Computed values

## B7N5P2 [R3m], -1.5% biaxial strain parallel to (11-20)
PBEsol results
near-Fermi-level density of states (DOS, window half-width ≈ 0.4 eV): 0.070 states/eV per atom
strain energy: 8.175 meV per atom
average in-plane stress (tensile positive): -11.76 GPa

## SnAuSc [Pnma]
HSE06 results
near-Fermi-level density of states (DOS, window half-width ≈ 0.4 eV): 0.436 states/eV per atom